Simulation summary

According to r²SCAN+rVV10, NaKTeS2 [Cmc21] has a D_calc of 3.20 g/cm^3, an E_compound − E_competing phases of 49 meV per atom and a cohesive energy (E_coh) of 3.03 eV atom⁻¹.